stishovite (silicon dioxide) (space group P42/mnm) by DFT-PBE (remark: doubtful: it includes the strain energy of another functional's geometry) => ΔE (vs. Ima2 phase) 181.4 meV per atom